DFT results

r2SCAN0 predicts that Hf$_4$CuCa$_{23}$O$_{32}$ (space group Cm) has a formation energy of -3.26 eV/atom. r2SCAN+U predicts that Ti$_2$FeZn$_2$AsP$_6$O$_{24}$ (space group R3) has a formation energy of -2.38 eV/atom. HSE06+D3 predicts that PbBi2Se4 (space group R-3m) has a formation energy of -0.47 eV/atom. r2SCAN+rVV10 gives ordered In$_2$Se$_{0.5}$S$_{2.5}$ (space group Pmmn) a formation energy of -0.69 eV/atom. r2SCAN meta-GGA gives Gd2Co7-type Co$_7$La$_2$ a formation energy of 0.06 eV/atom. r2SCAN meta-GGA predicts that Nb$_{15}$SrN$_{20}$ (space group Cm) has a formation energy of -1.14 eV/atom. HSE06+D3 gives Bi$_4$Au$_3$Nd$_3$ (space group I$\bar{4}$3d) a formation energy of -0.93 eV/atom. HSE06 hybrid DFT gives W$_2$AuTmO$_8$ (space group P2/c) a formation energy of -2.14 eV/atom. r2SCAN meta-GGA gives NiBe$_7$Ag$_{16}$Ge$_8$S$_{32}$ (space group C2) a formation energy of -0.51 eV/atom. r2SCAN meta-GGA gives L21 InZrAu$_2$ a formation energy of -0.52 eV/atom. r2SCAN+D4 predicts that HoSbTe3 (space group R3m) has a formation energy of -0.87 eV/atom. r2SCAN meta-GGA predicts that AlFe$_{14}$Ti (space group Cmmm) has a formation energy of -0.08 eV/atom. r2SCAN meta-GGA predicts that IrZnIn (space group Pnma) has a formation energy of -0.22 eV/atom. r2SCAN meta-GGA predicts that Pd$_{13}$Ni$_2$ (space group P$\bar{1}$) has a formation energy of 0.00 eV/atom. r2SCAN+rVV10 predicts that InCaSb (space group Cmcm) has a formation energy of -0.79 eV/atom. r2SCANh gives Pb₂TmSbO₆ (space group No. 15) a formation energy of -2.09 eV/atom.